First-principles data

| Formula | Symmetry | Theory | Remark | Formation enthalpy [eV per atom] |
|---|---|---|---|---|
| TaWSi2C4 | P3m1 | SCAN | doubtful: it includes the strain energy of another functional's geometry | 0.09 |
| HgZn₃S₂Te₂ | P3m1, No. 156 | r2SCAN | - | -0.52 |
| Cd₄Se₃Te | Cmmm, No. 65 | HSE06 | - | -0.53 |
| Nb₂Ru | I4/mmm, No. 139 | LDA | - | -0.16 |
| VRh₂Pt | Ama2, No. 40 | vdW-DF3-opt2 | - | -0.44 |
| Mo₄IrPt₃ | Amm2, No. 38 | vdW-DF-cx | doubtful: it includes the strain energy of another functional's geometry | -0.36 |
| Y4ZnGa3 | P4/mmm | rSCAN | doubtful: it includes the strain energy of another functional's geometry | -0.62 |
| PtSn₃S₈ | R3̄m, No. 166 | r2SCAN | - | -0.52 |
| ZnAlSbTe | R3m, No. 160 | PBEsol | - | -0.25 |
| Rh2NiCu4 | I4/mmm | r2SCAN+rVV10 | - | 0.30 |
| MgCdZnS₃ | P6₃mc, No. 186 | LDA | - | -1.00 |
| CSi₂Ge₃ | Imm2, No. 44 | PBEsol | - | 0.30 |